Simulation summary

Formula  Space group  Case  Functional  Remark  Result
cubic strontium titanate  Pm3̄m, cubic  titanium-site platinum, site fraction 1/8  DFT (PBEsol)  -  energy of substitution 8.13 eV
K₃Na₂I₅  Immm, orthorhombic  -  r2SCAN meta-GGA  -  volume 40.3 A^3/atom
Sc₅Se₄S  I4/m, tetragonal  (110) face, 12.0-Å-thick slab  rMS-RPBEl  -  electronic DOS in a window of about ±0.2 eV centered on the Fermi energy 0.470 states/eV per atom
MgNi2O4  I41/amd  -  PBEsol+DMFT  -  largest long-lived d-shell local moment in the paramagnetic state 0.977 μ_B; largest equal-time local magnetic moment of any d shell 1.347 μ_B
Pd₄AuIn  C2/m, monoclinic  (100) face, 16.8-Å-thick slab  r²SCAN+SOC  doubtful  electronic DOS in a window of about ±0.2 eV centered on the Fermi energy 0.455 states/eV per atom
Ni2SnAs  Pmmn  In substituting for Sn, 1 in 8  r2SCAN meta-GGA  -  unit-cell edge length a 3.758 Å; length of lattice vector b 5.050 Å; unit-cell edge length c 6.493 Å; mean dopant-site bond length (CN = 6) 2.663 Å; ΔV_atom/V_atom -0.021 %
Mg₄Zn₃O₇  R3m, rhombohedral  magnesium-site silver (site 3 of 4), 25% Ag doping  r2SCAN meta-GGA  -  unit-cell edge length a 3.017 Å; unit-cell edge length c 53.07 Å; mean dopant-site bond length (CN = 6) 2.442 Å; ΔV_atom/V_atom 5.240 %
CaZn₂GaSi  -  thin (100)-oriented layer, thickness t ≈ 8 Å (ordered-cell indices), La substitution at the outermost Ca sites  DFT (PBEsol)  -  nearest-neighbor distance averaged over all atoms 2.634 Å; distance between the outermost atomic planes 6.436 Å; nearest-neighbor distance between a substituted site and the rest of the film 3.160 Å